Calculated properties

Calculations on gaseous RhBr2 (name: rhodium dibromide) with binary-encounter-Bethe (BEB) theory on G0W0 levels//ωB97X-D3(BJ) (remark: not checked against measurements) yield a total EI cross section (100 eV) of 13.6 Å², a total EI cross section (200 eV) of 10.5 Å², a total EI cross section (500 eV) of 6.12 Å² and a total EI cross section (1000 eV) of 3.70 Å².